Q: What does PBEsol ΔSCF on r2SCAN geometries give for the Ge-Li pair (Ge(Si)–Li(i)) in alpha-quartz SiO2 (#154) (charge -1, atom: Li with 4 O at 1.74 to 2.18 Å, part of the defect) (remark: such values missed their lab check, which had only other elements)?
A: The ΔE_B(Li 1s) relative to Li_i (q = +1) is -4.00 eV.

Q: What does PBEsol ΔSCF on r2SCAN geometries give for the Si-Li pair (Si(Hf)–Li(i)) in baddeleyite-type HfO2 (charge -1, atom: Li with 5 O at 1.95 to 2.23 Å, 1 Si at 2.21 Å and 4 Hf at 2.65 to 2.81 Å, part of the defect) (remark: such values missed their lab check, which had only other elements)?
A: The Li 1s BE shift referenced to the lithium-on-hafnium defect with charge -3 is -0.70 eV.